K2HgSiTe4 [I-42m] was studied in DFT-HSE06, where its unit cell dimension a equals 8.664 Å, its cell parameter along the c axis equals 7.273 Å, its mass density equals 4.972 g/cm^3, its mean distance to the closest neighbouring atom equals 2.845 Å, its shortest K–X distance (X in the first shell) equals 3.600 Å and its maximum first-shell K–neighbour separation r_max equals 3.850 Å.